DFT results

When the (0001) surface plane of N2Na2Th [P-3m1] is calculated with r2SCAN+rVV10, the ionization energy (IE) calculated with a semilocal XC functional is 1.65 eV and the semilocal electron affinity χ = E_vac − EC is -0.63 eV.
We ran r2SCAN+rVV10 on the (1 0 0) surface plane of O8Ta2W [Cmcm] and found that its ionization energy (IE) calculated with a semilocal XC functional is 7.41 eV and its semilocal electron affinity χ = E_vac − EC is 5.15 eV.
When the (0 0 1) surface plane of BClH4Na2 [P4/nbm] is calculated with r2SCAN+rVV10, the ionization energy (IE) calculated with a semilocal XC functional is 7.05 eV and the semilocal electron affinity χ = E_vac − EC is 0.46 eV.
We ran r2SCAN+rVV10 on the (0001) surface plane of F6LiNb [P-31c] and found that its ionization energy (IE) calculated with a semilocal XC functional is 11.05 eV and its semilocal electron affinity χ = E_vac − EC is 5.02 eV.
When the (1 0 0) surface plane of Br3F5Pt2 [P2_1] (atoms: as cut) is calculated with r2SCAN+rVV10, the ionization energy (IE) calculated with a semilocal XC functional is 8.24 eV and the semilocal electron affinity χ = E_vac − EC is 6.95 eV.
When the (1 3 1) surface plane of AsK7S2 [Cmcm] (against: water) is calculated with r2SCAN+rVV10, the ionization energy (IE) calculated with a semilocal XC functional is 1.88 eV and the semilocal electron affinity χ = E_vac − EC is 0.75 eV.
We ran r2SCAN+rVV10 on the (0 1 0) surface plane of F3GaOZn [Pmn2_1] and found that its ionization energy (IE) calculated with a semilocal XC functional is 8.09 eV and its semilocal electron affinity χ = E_vac − EC is 4.91 eV.
We ran r2SCAN+rVV10 on the (0 0 1) surface plane of AsInS4 [I-4] and found that its ionization energy (IE) calculated with a semilocal XC functional is 6.61 eV and its semilocal electron affinity χ = E_vac − EC is 4.44 eV.
When the (0001) surface of CaLu3BiSi3O13 [P-3] is calculated with r2SCAN, the ionization energy (IE) calculated with a semilocal XC functional is 5.93 eV and the semilocal electron affinity χ = E_vac − EC is 1.41 eV.
We ran r2SCAN+rVV10 on the (110) surface of RbW2O4F5 [C2/m] and found that its ionization energy (IE) calculated with a semilocal XC functional is 7.14 eV and its semilocal electron affinity χ = E_vac − EC is 3.84 eV.
When the (11-20) surface plane of LiO3Sb [R3c] (against: InP) is calculated with r2SCAN+rVV10 (remark: about 1.4 eV less on a face of like energy), the ionization energy (IE) calculated with a semilocal XC functional is 8.62 eV and the semilocal electron affinity χ = E_vac − EC is 5.82 eV.
We ran r2SCAN+rVV10 on the (01-12) surface plane of CdF6Ni [R-3] and found that its ionization energy (IE) calculated with a semilocal XC functional is 9.91 eV and its semilocal electron affinity χ = E_vac − EC is 7.77 eV.
When the (0 0 1) surface plane of Cs8Cu3Li5Te8 [P-4m2] is calculated with r2SCAN+rVV10, the ionization energy (IE) calculated with a semilocal XC functional is 1.73 eV and the semilocal electron affinity χ = E_vac − EC is 0.30 eV.
When the (1 0 0) surface plane of ClLa4O8PSi2 [P2_1/m] is calculated with r2SCAN+rVV10, the ionization energy (IE) calculated with a semilocal XC functional is 4.23 eV and the semilocal electron affinity χ = E_vac − EC is 1.80 eV.
We ran r2SCAN+rVV10 on the (1 0 2) surface plane of Br4IPb2Rb [I4/mcm] (against: water) (remark: about 0.8 eV more on a face of like energy) and found that its ionization energy (IE) calculated with a semilocal XC functional is 6.28 eV and its semilocal electron affinity χ = E_vac − EC is 3.52 eV.
We ran r2SCAN on the (0 1 0) surface plane of Ca2DyNbO6 [Pc] (against: GaAs) (remark: 4f levels left out) and found that its ionization energy (IE) calculated with a semilocal XC functional is 6.42 eV and its semilocal electron affinity χ = E_vac − EC is 2.13 eV.